Calculations on a zirconium-on-titanium substitution (ZrTi) in Ti3Se4 (P63/m, #176) (on 1 of 12 sublattice sites) with HISS (remark: doubtful: the average over energy may be far from the value at the Fermi level itself, and can even change the other way) yield a density of states within about 0.4 eV of the Fermi energy of 0.319 states/eV per atom.
Calculations on Li substituting for Ir in IrO2 (P42/mnm) (1 in 8) with DFT (PBEsol) yield a density of states within about 0.4 eV of the Fermi energy of 0.470 states/eV per atom.
Calculations on a tungsten-on-titanium substitution (WTi) in CuCo3TaTi (R3m, #160) (on 1 of 4 sublattice sites) with HSE06 hybrid DFT yield a density of states within about 0.4 eV of the Fermi energy of 0.577 states/eV per atom.
Calculations on a germanium-on-carbon substitution (GeC) (site 3 of 7) in TiNb2Hf4C7 (Imm2, #44) (on 1 of 14 sublattice sites) with HSE06 hybrid DFT yield a density of states within about 0.4 eV of the Fermi energy of 0.208 states/eV per atom.
Calculations on an indium-on-gold substitution (InAu) in AuTa4C3 (P63/mmc, #194) (25% In doping) with vdW-DF3-opt1 yield a density of states within about 0.4 eV of the Fermi energy of 0.361 states/eV per atom.
Calculations on Ga2PdPtLa (Cmme, #67) with r2SCAN meta-GGA yield a density of states within about 0.4 eV of the Fermi energy of 0.562 states/eV per atom.
With DFT (PBEsol), we obtain for a tungsten-on-zirconium substitution (WZr) in TaZr3Ca4N8 (R-3m, #166) (on 1 of 6 sublattice sites) a density of states within about 0.4 eV of the Fermi energy of 0.209 states/eV per atom.
With r²SCAN+SOC, we obtain for Sn2YMg (P4/mmm, #123) a density of states within about 0.4 eV of the Fermi energy of 0.461 states/eV per atom.